Crystal & Symmetry & System & Method & Remark & Result \\
\hline
α-Al$_2$O$_3$ & - & oxygen divacancy ($\mathrm{Vac_{O}}$–$\mathrm{Vac_{O}}$), overall spin moment 1 μB when the defect charge is +3, 0 μB when it is +2 & DD-r2SCAN & one charge is never the lowest (negative U); a lower electronic state was found; the pair isn't bound at some charges; such values missed their lab check & emission width at 0 K (electron capture at charge +3) 0.71 eV; emission width at 0 K (hole capture at charge +2) 0.74 eV \\
aluminum-doped HfO$_2$, antipolar orthorhombic phase (Pbca), 12.5% of cation sites doped, 3.12% of oxygen sites vacant as compensation & - & Hf$_{28}$Al$_4$O$_{62}$ SQS supercell, one configuration, matched to the polar phase's (111) plane at 0% biaxial strain, own lowest-energy orientation & HSE06 on r2SCAN+rVV10 geometries & not checked against measurements; a more distorted form of the stress-free polar phase is lower & energy relative to the polar Pca21 film 15.2 meV per formula unit \\
antipolar orthorhombic (Pbca) Hf0.5Zr0.5O2 with Al on 6.25% of the cation sites and H on 3.12% of the anion sites & - & stress-free, one quasi-random Hf15Zr15Al2O62H2 cell & DFT (PBEsol) & not checked against measurements & shortest edge of the pseudocubic cell 4.989 Å; middle edge of the pseudocubic cell 5.023 Å; longest edge of the pseudocubic cell 5.200 Å \\
Si & Fd-3m & interstitial He at the Frank partial of interstitial type, Burgers vector 1/3⟨111⟩, line along ⟨110⟩, fault plane (111), core structure: 5/7 ring, with every atom fourfold, one defect per 15.4 Å of line & dielectric-dependent r2SCAN hybrid on r2SCAN geometries & the same calculation in r2SCAN missed its lab check & binding energy to the dislocation (positive if they attract, charge 0) 0.39 eV \\
reaction MoHCp(CO)3* → MoH(cyclo[CCHCHCHCH])(CO)3* + H* on Mo(110) & - & - & harmonic transition-state theory on rev-vdW-DF2 & this method missed its lab check on barriers; an adsorbate's ring lies on the surface, and has nearly left its metal; a much lower path may exist; it probably has a faster way to split & log10 of the backward rate constant in s⁻¹ (300 °C, per site at unit coverages) -2.8 \\
CH$_3$N(CH$_3$)CH$_2$CHN(CH$_3$)CH$_3$ ligand loss, Co(CH$_3$N(CH$_3$)CH$_2$CHN(CH$_3$)CH$_3$)Cl$_2$* → CoCl$_2$* + CH$_3$N(CH$_3$)CH$_2$CHN(CH$_3$)CH$_3$*, on the Co/Si-terminated (110) face of CoSi$_2$ & - & - & optB88-vdW//rev-vdW-DF2 & this method puts whole depositions too far uphill & reaction energy (each species adsorbed separately) -0.79 eV \\
paraguanajuatite (Bi$_2$Se$_3$) & - & interstitial tantalum & HSE06 hybrid DFT & a lower state may be missing; spin-orbit coupling matters here, and is left out; less sure for a partly filled d or f shell; an unsure finite-size correction; this method missed its lab check & transition level above valence band (+5/+4) 0.48 eV; transition level below conduction band (+5/+4) 0.36 eV \\
aqueous cleavage of the Ge-Ge bond of Ge(OGeH3)2(GeH3)-GeH3 (a cluster model of germanium under its native oxide) by F⁻ & - & 3 additional explicit water molecules, 1 M etchant, direct pathway without adduct formation & ωB97M-V/SMD//B3LYP-D4 & this method missed its lab check & electronic energy of the reactant complex relative to the separated reactants -45.3 kJ/mol; electronic energy of the first intermediate relative to the separated reactants (with the bond broken and a new group on the center) 26.3 kJ/mol; electronic energy of the second intermediate relative to the separated reactants (with the bond broken and a new group on the center) 33.9 kJ/mol; electronic energy of the third transition state relative to the separated reactants (H transfer) 56.1 kJ/mol; electronic energy of the product complex relative to the separated reactants -45.9 kJ/mol \\
AlCl3* → AlCl2* + Cl* on Ti-precovered, Al-terminated Al3Ti(110) (17.9 Ti/nm²) & - & 1.4 nm² cell & rev-vdW-DF2 & the surface itself rearranges; the program warned about an electronic state & Al-Cl distance in the transition state (breaking bond) 2.83 Å; magnitude of the transition state's imaginary frequency (rigid slab) 17 cm-1; zero-point correction to the forward barrier -0.01 eV \\
molecular H$_2$ interstitial defect in a-InGaZnO$_4$ cooled at a rate of 3 K ps⁻¹ & - & averaged over sites bordering voids & HSE06 + transition-state theory with r2SCAN prefactors & a learned potential made the glass; not checked against measurements & log10 of the lowest-barrier hop's rate per second (charge 0, H2 moves to another place, at 100 °C) 0.2 \\
aqueous cleavage of the Si-H bond of Si(OSiH3)2(SiH3)-H (a cluster model of silicon's native oxide) by acid hydrolysis with H3O⁺ & - & 3 additional explicit water molecules, 1 M etchant, direct pathway without adduct formation & r2SCAN-D4/SMD//B3LYP-D4 & this method missed its lab check; the change with temperature is unreliable; probably too high, as the hydronium must stay beside the bond & log10 of the Eyring rate per bond in s⁻¹ (80 °C, 1 mol/L of etchant) -4.3; log10 of the Eyring rate per bond in s⁻¹ (160 °C, 1 mol/L of etchant) -2.9 \\
reactant complex of the gas-phase ligand exchange Pt(CH3)2(cod) + Al(CH3)2Cl → Pt(CH3)(cod)Cl + Al(CH3)3 & - & singlet; cod: 1,5-cyclooctadiene & r2SCAN-D4//ωB97X-D3(BJ) & not checked against measurements & enthalpy at 298 K relative to the separated reactants -59.5 kJ/mol \\
4H-SiC & - & chlorine–phosphorus complex ($\mathrm{Cl_{C}}$–$\mathrm{P_{Si}}$), charge-state-specific ground-state geometry & r2SCAN meta-GGA & not checked against measurements & transition level above valence band (+1/0) 2.05 eV; pressure coefficient of the transition level's height above the valence band (+1/0) 5 meV/GPa; pressure coefficient of the transition level's depth below the conduction band (+1/0) -3 meV/GPa \\
AlAs & F-43m & recoiling Al atom, bonded to 4 As, 144-atom cell at 0 K, kicked along [1 1 0.17], 28° from pointing at a bonded neighbour, on a line that passes 0.5 Å from the Al atom 4.0 Å ahead, one trajectory after a recoil of 17.2 eV & r2SCAN meta-GGA & not checked against measurements & potential energy over the perfect crystal's (at the trajectory's highest frame) 13.60 eV \\
bare (010) β-Ga$_2$O$_3$ & - & C atom (in C3H9Si; bonded to 3 H and Si; one of 3 alike) of reacted SiMe3Cl (split into C3H9Si (on O) and Cl (on Ga)), adsorbed at a surface density of 0.73 × 10¹⁴ per cm² & HSE06 ΔSCF on r2SCAN+rVV10 geometries & not checked against measurements; the surface is metastable, as it has a lower form; other products may be lower & core-level C 1s binding-energy shift (relative to C bonded to 3 H and Si in gaseous SiMe3Cl) -0.31 eV \\
reaction Rh(C2H4)2(Cp)* → Rh(cyclo[CCHCHCHCH])(C2H4)2* + H* on Rh(211) precovered with 7.3 CO per nm² & - & cell cross-section 1.78 nm^2 & harmonic transition-state theory on r2SCAN+rVV10//rev-vdW-DF2 & the same calculation in rev-vdW-DF2 missed its lab check on clean surfaces' barriers; an adsorbate's ring lies on the surface, and has nearly left its metal; an adsorbed state may be short-lived; the slab's lower magnetic state isn't used; may be too fast, as any rise to the separated fragments isn't counted & log10 of the forward rate constant in s⁻¹ (200 °C) 9.5; log10 of the forward rate constant in s⁻¹ (300 °C) 10.2; log10 of the forward rate constant in s⁻¹ (400 °C) 10.7 \\
aqueous conversion of [Mo(HPO4)(H2O)5]⁺ (octahedral, quartet, ligand bound by 1 phosphoryl O, protonated at phosphoryl O) to [Mo(HPO4)(H2O)4]⁺ (octahedral, quartet, ligand bound by 2 phosphoryl O, protonated at phosphoryl O) & - & balanced by liquid water; ligand, in any protonation state: phosphate & PBE0-D3(BJ)/SMD//B3LYP-D4 with no outer waters & not checked against measurements & standard Gibbs energy change at 25 °C 17.1 kJ/mol \\
a-Ga-Zn-O (cation ratio Ga:Zn = 1:2) & - & Zn atom (bonded to 4 O; 2.54 Å from the defect) at interstitial H (charge +1; as a hydroxyl; nearest metals Ga at 2.4 Å, Zn at 2.5 Å, Zn at 2.5 Å, Zn at 2.7 Å and Zn at 2.7 Å) & r2SCAN meta-GGA & such values missed their lab check; a learned potential made the glass; includes a lasting rearrangement of the glass & quadrupole coupling C_Q of ⁶⁷Zn 30.1 MHz; field-gradient asymmetry η 0.65 \\
surface-hydroxylated m-HfO$_2$(001) (7.6 OH_br/nm²) & - & Cl atom (bonded to Al; accepting an H bond from O; one of 2 alike) of intact adsorbed AlCl3, adsorbed at a surface density of 0.95 × 10¹⁴ per cm² & PBEsol ΔSCF on r2SCAN+rVV10 geometries & its lab check passed, but had no case like this; at best metastable, as a reacted form is lower & core-level Cl 2p3/2 binding energy (from the vacuum level of the adsorbate-free surface, calibrated to one measured line) 204.26 eV \\
additional Ar atom in a-Ti$_{35}$Al$_{15}$N$_{50}$ & - & averaged over the simulated samples & r2SCAN meta-GGA & not checked against measurements; a cell of the glass isn't fully settled; the settled glass's own saddles weren't calculated, which makes the barrier unsure; an unconverged hop may be higher; a learned potential made the glass & zero-point correction to the activation energy of permeation (from Ar gas) 0.04 eV \\
the gas-phase ligand exchange SiHCl3 + GeH4 → SiH2Cl2 + GeH3Cl & - & - & r2SCAN-D4//ωB97X-D3(BJ) & not checked against measurements & activation enthalpy at 298 K (from separated reactants, singlet path) 189.0 kJ/mol \\
slab model of the monoclinic Hf$_{0.5}$Zr$_{0.5}$O$_2$ ($\bar{1}$11) surface (P21/c, free-standing, 6 cation layers) & - & Hf and Zr in alternate planes, with 2 H2O taken up on each face, doped with 2 La for Hf and 1 O vacancy per 44 Å² cell, dopants in the outermost cation layer at the face with the higher vacuum level before doping & LDA on r2SCAN+rVV10 geometries & the same calculation in r2SCAN+rVV10 missed its lab check; includes a lasting rearrangement of the host & segregation energy from the film's middle (negative if favorable) -1.047 eV per La \\
cubic Al & Fm$\bar{3}$m & S trapped at a vacancy, S coordinated by 9 Al, vacancy formation energy included, S referenced to gas-phase S$_2$ & RPBE on rescaled r2SCAN geometries & not checked against measurements & solution energy (without zero-point energy) 0.26 eV; solution energy (with zero-point energy from r2SCAN) 0.26 eV \\
dissociation step *SiCl$_2$(CH$_3$)$_2$ → *SiCl$_2$CH$_3$ + *CH$_3$ on the (111) facet of Ni & - & - & r2SCAN+rVV10//rev-vdW-DF2 & not checked against measurements & reaction energy (each species adsorbed separately) -0.88 eV \\
cation-codoped polar orthorhombic ZrO$_2$ containing Ge (6.25% of cation sites) and Sn (6.25% of cation sites) & - & stress-free, one Zr$_{28}$Ge$_2$Sn$_2$O$_{64}$ SQS, homogeneous ferroelectric reversal along the tetragonal-mediated path & r2SCAN+rVV10 & this method missed its lab check; the path passes a structure below both polar states; real films switch at far lower fields & intrinsic coercive field from the path's steepest slope (forward) 11.7 MV/cm; intrinsic coercive field from the path's steepest slope (backward) 8.0 MV/cm \\
nitrogen transfer from CH$_3$NC(CH$_3$)N* to the Sc/Si-terminated ScSi(010) surface (c < a < b axis convention) to give CH$_3$CNCH$_3$* and N* & - & - & rev-vdW-DF2 & not checked against measurements & reaction energy (each species adsorbed separately) 0.52 eV \\
Cs adatom on freestanding 1H-MoS$_2$ (monolayer) with one Mo atom substituted by Re & - & at its most stable site & r2SCAN+rVV10 & - & distance from the sheet's mid-plane 4.39 Å; Bader charge of Cs 0.91 e; shortest Cs-S distance 3.41 Å \\
(10$\bar{1}$0) face of beta-Si$_3$N$_4$ bearing 4.5 NH$_2$ and 4.5 NH species per square nanometre & - & N atom (bonded to 2 C and Hf; one of 4 alike) of intact adsorbed Hf(NMe2)4, adsorbed at a surface density of 0.76 × 10¹⁴ per cm² & r2SCAN ΔSCF on r2SCAN+rVV10 geometries & its lab check passed, but had no case like this & core-level N 1s binding energy (from the vacuum level of the adsorbate-free surface, calibrated to one measured line) 400.87 eV; core-level N 1s binding-energy shift (relative to the substrate's own line) -0.48 eV; initial-state part of the N 1s shift (relative to the substrate's own line) -0.81 eV; final-state (screening) part of the N 1s shift (relative to the substrate's own line) 0.33 eV \\
cubic RuAl & Pm$\bar{3}$m & vacancy-mediated migration of potassium, on the Al sublattice, in a pair with one Al vacancy & RPBE on r2SCAN geometries & not checked against measurements; a structure wasn't relaxed in its final electronic state; the vacancy wasn't relaxed in its final electronic state; in the lowest pair an atom of Ru has filled the Al vacancy and left its own site empty & solute-vacancy binding energy (positive if they attract) 1.57 eV \\
Si3Ge (P-4m2) with O on 6.25% of the Ge sites (7.5×10²⁰ cm⁻³) & - & ordered alloy, periodic array of neutral dopants, at the undoped r2SCAN lattice, site symmetry mm2, no spin-orbit coupling & LAK on r2SCAN geometries & not checked against measurements & shift on doping of the lowest level into which the valence band edge splits -0.173 eV; spectral weight of the lowest level into which the valence band edge splits 74 %; shift on doping of the second-lowest level into which the valence band edge splits 0.776 eV; spectral weight of the second-lowest level into which the valence band edge splits 17 % \\
vacant In site close to the coherent, pseudomorphic In$_{0.5}$Ga$_{0.5}$As/InP(001) interface & - & 2.2 Å into the In0.5Ga0.5As from interface 1, at a site bonded to 4 As, Fermi level at the VBM of In0.5Ga0.5As, against tetragonal In & r2SCAN meta-GGA & one site in one model; a nearby site is lower; a lower state of another sort isn't counted; not checked against measurements & formation energy (charge -3) 4.11 eV \\
cluster of 5 Re atoms on the bare GaAs(110) surface & - & minimum-energy piled-up or vertical arrangement & r2SCAN+rVV10 & - & shortest Re-Re distance within the cluster 2.29 Å; shortest distance to a surface Ga atom 2.39 Å; net Bader charge on the cluster 0.54 e; net Hirshfeld spin moment on the cluster 0.8 μB; adhesion energy against the free cluster frozen in this shape (positive if bound) 11.78 eV \\